1. Sn3TeSe5 (space group P3m1): rVV10 volume 28 Å³ per atom
2. Gd2MnCo2 intermetallic (space group Immm): HISS (remark: not the ground state; doubtful: it relaxed to a cell whose proportions differ from the given one's by over 8%) calculated band gap 0.0 eV
3. lithium tin magnesium telluride (Li2SnMg2Te4) (space group C2/m): DFT-r2SCAN density 4.051 g/cm³, mean distance to the nearest neighbour 2.823 Å, lattice constant a 16.17 Å, lattice constant b 4.392 Å, lattice constant c 9.224 Å, β of the conventional cell 120.1 °
4. calcium tin sulfide (CaSnS2) (space group P4/nmm): DFT-PBEsol density 3.985 g/cm³, mean distance to the nearest neighbour 2.821 Å, lattice constant a 4.029 Å, lattice constant c 11.44 Å, mean distance from the Ca site to its 6 nearest neighbours 2.838 Å
5. Er2Ni2Sn intermetallic (space group Immm): DFT-PBEsol (remark: not the ground state) density 9.947 g/cm³, mean distance to the nearest neighbour 2.625 Å, lattice constant a 4.251 Å, lattice constant b 5.466 Å, lattice constant c 8.198 Å, mean distance from the Er site to its 15 nearest neighbours 3.197 Å
6. RbGaSbH (space group P3m1): DFT-PBEsol elastic constant C13 13.35 GPa, elastic constant C33 29.91 GPa, elastic constant C44 15.44 GPa, Poisson's ratio (Hill average) 0.237, longitudinal speed of sound in a polycrystal 3.339 km/s, transverse speed of sound in a polycrystal 1.960 km/s
7. rubidium thallium sulfide (RbTlS) (space group R3m): DFT-r2SCAN static permittivity 9
8. SiP (space group R3m), pressure: 1 GPa: r2SCAN+D3(BJ) change in volume -2.870 %
9. Zr3PdAu5Al3 intermetallic (space group Imm2): DFT-PBEsol lowest optical phonon at the zone centre (negative if imaginary) 28.15 cm⁻¹
10. Ba2HfZrAu4Ga4 (space group Imm2): DFT-PBEsol energy of formation -0.7 eV per atom
11. ZrHfRu2 (space group Fm-3m), on the lattice of ZrNbRu2: DFT-HSE06 calculated band gap 0.0 eV
12. Zn3TeO2 (space group Cmc2_1): DFT-r2SCAN energy of formation -1.1 eV per atom